Calculated properties

Calculations on Bi_Ti at the (0001) I2 stacking fault in Ti (titanium) (#194) with r2SCAN yield a distance from Bi to its nearest atom (on the site nearest the fault plane) of 2.966 Å, a distance from Bi to its nearest atom (far from the fault) of 2.952 Å and a relaxation volume (far from the fault) of 6.6 Å³.